Calculated properties

Task: estimate the r2SCAN result for ordered Cs2KSb0.5P0.5 (space group No. 187) (uniaxial strain ε = +2% along [0001]).
Answer: strain energy per atom 0.933 meV/atom and uniaxial stress (tension positive) 0.335 GPa

Task: estimate the LDA result for zinc-blende HgSe (space group F-43m) (+2.4% shear strain between [110] and [001]).
Answer: strain energy per atom 1.127 meV/atom and shear stress τ 0.541 GPa

Task: estimate the PET-MAD-S 1.6 (machine-learned potential) result for MgSc2Ge2 (space group No. 127) ([001], [110] shear strain component = +1.5%).
Answer: strain energy per atom 0.951 meV/atom and shear stress τ 1.050 GPa

Q: What does r²SCAN+D3(BJ) give for ordered Zr0.5Ti0.5Te2 (space group No. 10) (uniaxial strain ε = -2% along [001])?
A: The strain energy per atom is 2.977 meV/atom and the uniaxial stress (tension positive) is -1.610 GPa.

Task: estimate the SevenNet-l3i5+D3(BJ) (machine-learned potential) result for TiSn3S8 (space group P3m1) (-2% uniaxial strain along [1-100]).
Answer: strain energy per atom 3.007 meV/atom and uniaxial stress (tension positive) -2.222 GPa

Task: estimate the PET-OMat-S (machine-learned potential) result for MgNi2Te3 (space group P6322) (-0.8% biaxial strain in the (0001) plane).
Answer: strain energy per atom 0.727 meV/atom and average of the two in-plane principal stresses (tension taken as positive) -0.665 GPa

Task: estimate the PET-OMat-S (machine-learned potential) result for K2SrCd2Te4 (space group No. 12) (-0.8% equibiaxial strain in (010)).
Answer: strain energy per atom 0.524 meV/atom and average of the two in-plane principal stresses (tension taken as positive) -0.275 GPa

Q: What does PET-OMat-S (machine-learned potential) give for ZrCo6Ge4Si2 (space group No. 187) (+2% equibiaxial strain in (0001))?
A: The strain energy per atom is 10.60 meV/atom and the average of the two in-plane principal stresses (tension taken as positive) is 6.281 GPa.

Q: What does CHGNet 0.3.0 (machine-learned potential) give for MnTeS2 (space group R-3m) (-2% biaxial strain in the (0001) plane)?
A: The strain energy per atom is 2.718 meV/atom and the average of the two in-plane principal stresses (tension taken as positive) is -1.136 GPa.

Task: estimate the r²SCAN+D3(BJ) result for ordered Sb2AsTe0.5S1.5 (space group No. 8) (+1.6% uniaxial deformation along [010], cell otherwise fixed).
Answer: strain energy per atom 1.741 meV/atom and uniaxial stress (tension positive) 1.378 GPa

Q: What does r2SCAN give for BaLaCuS2Se (space group No. 63) (+3% equibiaxial strain in (100))?
A: The strain energy per atom is 11.77 meV/atom and the average of the two in-plane principal stresses (tension taken as positive) is 2.318 GPa.

Task: estimate the SG4 result for niobium diphosphide (space group No. 12) (-2% equibiaxial strain in (010)).
Answer: strain energy per atom 17.46 meV/atom and average of the two in-plane principal stresses (tension taken as positive) -9.014 GPa